Q: What does harmonic transition-state theory on optB88-vdW//rev-vdW-DF2 give for the surface reaction AlCl2_ads → AlCl_ads + Cl_ads on RuAl(110), Al/Ru termination (remark: the same calculation in rev-vdW-DF2 missed its lab check on barriers)?
A: The log10(k_1/s⁻¹), forward step, T = 200 °C is 11.0, the log10(k_1/s⁻¹), forward step, T = 300 °C is 11.2, the log10(k_1/s⁻¹), forward step, T = 400 °C is 11.4 and the log10 of the reverse rate coefficient in s⁻¹ per surface site at 300 °C, for unit coverages of the reacting species is 10.4.